Simulation summary

orthorhombic Sr2CaPt2 [Immm] by r²SCAN => spectral width of the indefinite-permittivity range 0.00 eV, absorptive part ε2 of the interband dielectric function averaged from 800 to 2500 nm 22
rhombohedral SrNi(SeO4)2 [R-3] by r2SCAN+U => mn* parallel to the (001) plane 0.48 m_e, electron effective mass along c 0.60 m_e
SrLaNi8B2 [P6/mmm] by r²SCAN => main component Vzz of the EFG tensor at Sr 15.2 ×10²¹ V/m², EFG asymmetry parameter η at the Sr site 0.00, size of the Sr NMR quadrupolar coupling CQ 112 MHz, max. NQR freq. (Sr) 18.7 MHz, main component Vzz of the EFG tensor at La 12.3 ×10²¹ V/m², EFG asymmetry parameter η at the La site 0.00
PuO3 [Pm-3m] by r²SCAN => volume magnetization μ0M 0.34 T, spin polarisation P(EF) 100 %
PdAu2Sn2 [C2/c] by r²SCAN => Fermi-level density of states g(EF) in the presence of SOC 0.32 per eV per atom
Sr2Ag3Zn4Ga [P-4m2] by r²SCAN => elastic stiffness constant C11 86.1 GPa, elastic stiffness constant C12 32.0 GPa, elastic stiffness constant C13 53.2 GPa, elastic stiffness constant C33 76.9 GPa, elastic stiffness constant C44 18.1 GPa, elastic stiffness constant C66 7.5 GPa
monoclinic Ca8Zn2P [C2/m] by r²SCAN => heat of formation -0.3 eV per atom
orthorhombic Ba3Au3Zn2 [Cmcm] by r²SCAN => average net Bader charge per Ba atom 1.23 e, average net Bader charge per Au atom -1.16 e, average net Bader charge per Zn atom -0.11 e
orthorhombic CmBS3 [Pna2_1] by r²SCAN => heat of formation -1.4 eV per atom
Mg5Ir3 [Cmmm] by r²SCAN => Re(ε) at 633 nm -11, imaginary part of the dielectric function at 633 nm 20
hexagonal Zr6NiPb2 [P-62m] by r²SCAN => average net Bader charge per Zr atom 0.94 e, average net Bader charge per Ni atom -2.22 e, average net Bader charge per Pb atom -1.71 e
BaYCuCoO5 [P4mm] by r2SCAN+U => shear modulus μ 63.7 GPa, elastic modulus (E) 163 GPa, Poisson's ratio 0.28, calculated density 6.25 g/cc, hydrostatic bulk modulus 111 GPa, A^U 1.2
tetragonal Ta2NbAu2 [I4/mmm] by r²SCAN => volume-normalized absorption cross section of a small nanosphere in water (400–700 nm) 9.4 μm²/μm³, volume-normalized absorption cross section of a small nanosphere in water (700–1350 nm) 4.5 μm²/μm³
monoclinic GaP2O6F [C2/c] by r²SCAN => calculated density 3.21 g/cc
La2Ir4GaSb3 [P-4m2] by r²SCAN => shear modulus μ 49.1 GPa, elastic modulus (E) 132 GPa, Poisson's ratio 0.35, calculated density 11.7 g/cc, hydrostatic bulk modulus 146 GPa, A^U 0.13
beta-BaV2(P2O7)2 by r2SCAN+U => band-gap shift per unit pressure 6.3 meV/GPa, computed hydrostatic deformation potential of the gap (dE_g/dlnV) -0.34 eV, computed volume deformation potential of the minimum direct band gap -0.20 eV, normalized volume derivative of the magnetic moment, (V/M)(dM/dV) 0.03, hydrostatic bulk modulus 53.7 GPa
monoclinic NiTeSe3 [C2/m] by HSE06 => computed band gap 0.0 eV
InPuSnCl6 [P42nm] by r2SCAN+U => magnetic moment per atom 0.6 μB/atom
triclinic C7H11Cl3O [P-1] by r2SCAN+rVV10 shifted to the HSE06 gap => long-wavelength refractive index 1.63, high-frequency dielectric constant 2.65, real refractive index (589 nm) 1.64, double refraction at long wavelengths 0.114, double refraction for 589 nm light 0.121, Abbe number 57
TiTaCu [P4/nmm] by r²SCAN => elastic stiffness constant C11 203 GPa, elastic stiffness constant C12 135 GPa, elastic stiffness constant C13 130 GPa, elastic stiffness constant C33 230 GPa, elastic stiffness constant C44 77.3 GPa, elastic stiffness constant C66 85.1 GPa
C18H24N6O6S2 [P-1] by r2SCAN+rVV10 shifted to the HSE06 gap => direct optical absorption onset E_onset at 1 μm⁻¹ 3.82 eV, computed optical absorption onset relative to Eg 0.00 eV, direct optical absorption onset E_onset at 10 μm⁻¹ 3.97 eV, optical absorption coefficient for vertical transitions at a wavelength of 589 nm 0.00 per μm, ideal PCE at 0.5 μm absorber thickness (direct transitions only) 0.2 %
triclinic USnBr6 [P-1] by r2SCAN+rVV10 => shear modulus μ 4.5 GPa, elastic modulus (E) 11.7 GPa, Poisson's ratio 0.31, calculated density 4.79 g/cc, hydrostatic bulk modulus 10.1 GPa, A^U 0.49
orthorhombic Pt5Cu [Cmmm] by r²SCAN => R(450 nm) 70 %, R(550 nm) 74 %, R(633 nm) 76 %, R(650 nm) 76 %
triclinic Cu2Br13 [P-1] by r2SCAN+rVV10 => maximum sphere-projected spin moment 0.28 Bohr magnetons